crystal; symmetry; theory; remark; result
N₅Sc₃Y₂; Immm, #71; GGA-PBEsol; -; "arithmetic mean of the Voigt and Reuss shear moduli 143.6 GPa; VRH-averaged elastic modulus E 344.8 GPa"
FHNa₂; P4/mmm, #123; GGA-PBEsol; -; "arithmetic mean of the Voigt and Reuss shear moduli 25.52 GPa; VRH-averaged elastic modulus E 61.85 GPa; mixing energy relative to NaF and NaH in the Fm-3m structure 8.507 meV per atom; Poisson's ratio (Voigt–Reuss–Hill average) 0.212; longitudinal acoustic velocity (polycrystalline average) 5.740 km/s; transverse acoustic velocity vT in polycrystalline form 3.471 km/s"
ordered GaAl₀.₅In₀.₅O₃; R3, #146; GGA-PBEsol; -; "arithmetic mean of the Voigt and Reuss shear moduli 93.75 GPa; VRH-averaged elastic modulus E 243.7 GPa; frequency of the highest optical mode at Γ in the computed cell 667.1 cm^-1; mixing energy relative to GaAlO₃ and GaInO₃ in the R-3 structure 26.14 meV per atom; Poisson's ratio (Voigt–Reuss–Hill average) 0.300; longitudinal acoustic velocity (polycrystalline average) 7.260 km/s"
ordered Mg₀.₂Cd₀.₆Hg₀.₂Te; Imm2, #44; MACE-MPA-0 (machine-learned potential); -; "arithmetic mean of the Voigt and Reuss shear moduli 12.41 GPa; VRH-averaged elastic modulus E 33.14 GPa"
ordered Al₀.₇₅In₀.₂₅P; P-43m, #215; WC; -; "arithmetic mean of the Voigt and Reuss shear moduli 41.28 GPa; VRH-averaged elastic modulus E 105.6 GPa; mixing energy relative to AlP and InP in the F-43m structure 8.908 meV per atom; Poisson's ratio (Voigt–Reuss–Hill average) 0.279; theoretical Vickers hardness (Hv, empirical model) 6.233 GPa; longitudinal acoustic velocity (polycrystalline average) 6.664 km/s"
ordered In₀.₅Ga₀.₅Te₀.₂₅S₀.₇₅; R3m, #160; MACE-MPA-0+D3(BJ) (machine-learned potential); doubtful: the cell is unstable against strain in DFT; "arithmetic mean of the Voigt and Reuss shear moduli 17.60 GPa; VRH-averaged elastic modulus E 43.91 GPa; stiffness matrix element C11 59.65 GPa; stiffness matrix element C12 21.55 GPa; stiffness matrix element C13 10.66 GPa; stiffness matrix element C33 57.02 GPa"
Bi₃Ca₂K₅; I4/mmm, #139; PET-OMAD-S (machine-learned potential); -; "arithmetic mean of the Voigt and Reuss shear moduli 9.72 GPa; VRH-averaged elastic modulus E 24.25 GPa; stiffness matrix element C11 28.69 GPa; stiffness matrix element C12 11.09 GPa; stiffness matrix element C13 9.78 GPa; stiffness matrix element C33 25.67 GPa"
HfZr3N4; Pm-3m; SevenNet-l3i5 (machine-learned potential); -; "arithmetic mean of the Voigt and Reuss shear moduli 121.5 GPa; VRH-averaged elastic modulus E 313.4 GPa; frequency of the highest optical mode at Γ in the computed cell 500.6 cm^-1; mixing energy relative to ZrN and HfN in the Fm-3m structure 1.098 meV per atom; Poisson's ratio (Voigt–Reuss–Hill average) 0.290; longitudinal acoustic velocity (polycrystalline average) 6.867 km/s"
Mo₂Ta₂W; I4mm, #107; PET-OMAD-S (machine-learned potential); -; "arithmetic mean of the Voigt and Reuss shear moduli 81.57 GPa; VRH-averaged elastic modulus E 219.1 GPa; stiffness matrix element C11 369.0 GPa; stiffness matrix element C12 168.1 GPa; stiffness matrix element C13 162.3 GPa; stiffness matrix element C33 368.9 GPa"
CoGeNiSi; P2₁/m, #11; SevenNet-0 (machine-learned potential); -; "arithmetic mean of the Voigt and Reuss shear moduli 32.56 GPa; VRH-averaged elastic modulus E 90.84 GPa"
CoAg; P-6m2; MACE-MPA-0 (machine-learned potential); -; "arithmetic mean of the Voigt and Reuss shear moduli 47.20 GPa; VRH-averaged elastic modulus E 126.8 GPa; stiffness matrix element C11 240.3 GPa; stiffness matrix element C12 145.4 GPa; stiffness matrix element C13 67.63 GPa; stiffness matrix element C33 197.5 GPa"
ordered Si₀.₁₂₅Ge₀.₈₇₅; P-43m, #215; GGA-PBEsol; -; "arithmetic mean of the Voigt and Reuss shear moduli 50.09 GPa; VRH-averaged elastic modulus E 121.9 GPa; ΔH_mix from the Fd-3m end members Si and Ge 8.166 meV per atom; Poisson's ratio (Voigt–Reuss–Hill average) 0.217; theoretical Vickers hardness (Hv, empirical model) 7.563 GPa; longitudinal acoustic velocity (polycrystalline average) 5.302 km/s"
S₂Se₂TaW; P-6m2, #187; PBE+D3(BJ); -; "arithmetic mean of the Voigt and Reuss shear moduli 36.63 GPa; VRH-averaged elastic modulus E 90.94 GPa; stiffness matrix element C11 193.6 GPa; stiffness matrix element C12 57.46 GPa; stiffness matrix element C13 9.74 GPa; stiffness matrix element C33 69.94 GPa"
ordered MgW₀.₅Mo₀.₅O₄; C2, #5; PET-OMat-S (machine-learned potential); -; "arithmetic mean of the Voigt and Reuss shear moduli 32.00 GPa; VRH-averaged elastic modulus E 76.41 GPa; frequency of the highest optical mode at Γ in the computed cell 878.8 cm^-1"
Cd₄Hg₂S₅Se; P3m1, #156; GGA-PBEsol; -; "arithmetic mean of the Voigt and Reuss shear moduli 16.64 GPa; VRH-averaged elastic modulus E 45.65 GPa; stiffness matrix element C11 87.62 GPa; stiffness matrix element C12 48.11 GPa; stiffness matrix element C13 42.41 GPa; stiffness matrix element C33 92.45 GPa"
ordered Cs₀.₂₅Rb₀.₇₅Au; P4/mmm, #123; PET-MAD-S 1.6 (machine-learned potential); -; "arithmetic mean of the Voigt and Reuss shear moduli 10.83 GPa; VRH-averaged elastic modulus E 26.10 GPa; stiffness matrix element C11 28.54 GPa; stiffness matrix element C12 3.69 GPa; stiffness matrix element C13 10.86 GPa; stiffness matrix element C33 25.23 GPa"
Ge₅Si₇; R3, #146; GGA-PBEsol; -; "arithmetic mean of the Voigt and Reuss shear moduli 56.24 GPa; VRH-averaged elastic modulus E 137.9 GPa; stiffness matrix element C11 169.3 GPa; stiffness matrix element C12 47.57 GPa"
ordered Al₀.₅Ga₀.₅N; R-3m, #166; PET-OMat-S (machine-learned potential); -; "arithmetic mean of the Voigt and Reuss shear moduli 155.3 GPa; VRH-averaged elastic modulus E 375.0 GPa; Poisson's ratio (Voigt–Reuss–Hill average) 0.207; longitudinal acoustic velocity (polycrystalline average) 8.586 km/s; transverse acoustic velocity vT in polycrystalline form 5.217 km/s; Debye temperature from elastic constants 822.8 K"
Hf4TiC5; R-3m; SevenNet-l3i5 (machine-learned potential); -; "arithmetic mean of the Voigt and Reuss shear moduli 174.6 GPa; VRH-averaged elastic modulus E 422.4 GPa; stiffness matrix element C11 475.3 GPa; stiffness matrix element C12 126.3 GPa; stiffness matrix element C13 135.2 GPa; stiffness matrix element C33 437.4 GPa"
ordered W₀.₅Mo₀.₅Si₂; Cmmm, #65; MACE-MPA-0 (machine-learned potential); -; "arithmetic mean of the Voigt and Reuss shear moduli 188.0 GPa; VRH-averaged elastic modulus E 459.9 GPa"
ordered Si₁.₅Ge₀.₅C; I-4m2, #119; PET-OMAD-S (machine-learned potential); -; "arithmetic mean of the Voigt and Reuss shear moduli 77.26 GPa; VRH-averaged elastic modulus E 197.9 GPa; stiffness matrix element C11 221.9 GPa; stiffness matrix element C12 96.51 GPa; stiffness matrix element C13 119.3 GPa; stiffness matrix element C33 248.0 GPa"
AgAl₂Cu; R3m, #160; EAM (force field); -; "arithmetic mean of the Voigt and Reuss shear moduli 35.30 GPa; VRH-averaged elastic modulus E 95.65 GPa; stiffness matrix element C11 166.3 GPa; stiffness matrix element C12 88.57 GPa; stiffness matrix element C13 78.45 GPa; stiffness matrix element C33 165.6 GPa"
Ga₆TiW; C2/m, #12; PET-MAD-S 1.6 (machine-learned potential); -; "arithmetic mean of the Voigt and Reuss shear moduli 69.28 GPa; VRH-averaged elastic modulus E 174.8 GPa; Poisson's ratio (Voigt–Reuss–Hill average) 0.261; longitudinal acoustic velocity (polycrystalline average) 4.872 km/s; transverse acoustic velocity vT in polycrystalline form 2.769 km/s; Debye temperature from elastic constants 372.2 K"
RbHgF3; Pm-3m; RPBE; -; "arithmetic mean of the Voigt and Reuss shear moduli 16.66 GPa; VRH-averaged elastic modulus E 45.34 GPa; stiffness matrix element C11 94.77 GPa; stiffness matrix element C12 33.99 GPa; stiffness matrix element C44 10.88 GPa; Poisson's ratio (Voigt–Reuss–Hill average) 0.361"
Ag₅AuInSn; I2₁2₁2₁, #24; PET-MAD-S 1.6 (machine-learned potential); -; "arithmetic mean of the Voigt and Reuss shear moduli 16.75 GPa; VRH-averaged elastic modulus E 46.88 GPa; frequency of the highest optical mode at Γ in the computed cell 145.5 cm^-1; mixing energy relative to Ag₆InSn and Au₆InSn in the P4/mmm structure -18.20 meV per atom"
ordered SnS₁.₂₅Te₀.₂₅Se₀.₅; Cm, #8; GGA-PBE; -; "arithmetic mean of the Voigt and Reuss shear moduli 19.90 GPa; VRH-averaged elastic modulus E 49.85 GPa; frequency of the highest optical mode at Γ in the computed cell 292.7 cm^-1; mixing energy relative to Sn₄S₅Se₃ and Sn₄S₅Te₃ in the R3m structure 4.028 meV per atom; Poisson's ratio (Voigt–Reuss–Hill average) 0.253; longitudinal acoustic velocity (polycrystalline average) 3.553 km/s"
Al2PAs; R3m; PET-OMAD-S (machine-learned potential); -; "arithmetic mean of the Voigt and Reuss shear moduli 38.54 GPa; VRH-averaged elastic modulus E 98.77 GPa; stiffness matrix element C11 135.3 GPa; stiffness matrix element C12 50.53 GPa; stiffness matrix element C13 40.71 GPa; stiffness matrix element C33 143.1 GPa"
ordered Cd₀.₅Mg₀.₃₇₅Hg₀.₁₂₅S₀.₅Se₀.₅; P3m1, #156; PET-OMat-S (machine-learned potential); -; "arithmetic mean of the Voigt and Reuss shear moduli 16.15 GPa; VRH-averaged elastic modulus E 43.62 GPa; stiffness matrix element C11 71.30 GPa; stiffness matrix element C12 40.17 GPa; stiffness matrix element C13 34.18 GPa; stiffness matrix element C33 78.25 GPa"
Ge₂Mg₃N₆Si; P31m, #157; PET-OMAD-S (machine-learned potential); -; "arithmetic mean of the Voigt and Reuss shear moduli 77.89 GPa; VRH-averaged elastic modulus E 197.8 GPa; frequency of the highest optical mode at Γ in the computed cell 990.8 cm^-1; mixing energy relative to MgGeN₂ and MgSiN₂ in the P3m1 structure -5.591 meV per atom"
CuGaI₄; C2/m, #12; PET-OMat-S+D3(BJ) (machine-learned potential); -; "arithmetic mean of the Voigt and Reuss shear moduli 11.83 GPa; VRH-averaged elastic modulus E 30.26 GPa; Poisson's ratio (Voigt–Reuss–Hill average) 0.279"
PtS₂Se₂Sn; C2/m, #12; SevenNet-0+D3(BJ) (machine-learned potential); -; "arithmetic mean of the Voigt and Reuss shear moduli 12.39 GPa; VRH-averaged elastic modulus E 33.20 GPa"
Hf2ZrSnTi4O16; C2; SevenNet-0+D3(BJ) (machine-learned potential); doubtful: it relaxed to a cell whose proportions differ from the given one's by over 8%; "arithmetic mean of the Voigt and Reuss shear moduli 74.94 GPa; VRH-averaged elastic modulus E 200.1 GPa; frequency of the highest optical mode at Γ in the computed cell 747.9 cm^-1; mixing energy relative to HfZrTi₂O₈ and HfSnTi₂O₈ in the I-4 structure -9.235 meV per atom"